Computed values

[PBE] SnGeSi14 in P-42m (remark: doubtful: it includes the strain energy of another functional's geometry): E_f = 0.05 eV/atom
[optB88-vdW] Ti3SiGe4 in P3m1 (remark: doubtful: it includes the strain energy of another functional's geometry): E_f = 0.38 eV/atom
[LDA] CoPd2NiGe4 in Pm, +1.5% uniaxial strain along [001]: largest Ni–ligand distance in the first coordination shell = 2.886 Å, mean lateral strain ε_lat = -0.531 %
[GFN1-xTB (tight binding)] hexagonal AlB5N6 in No. 189, uniaxially strained by -1.5% along [1-100] (remark: doubtful): harmonic average of the effective mass of holes over crystal directions = 1.277 m₀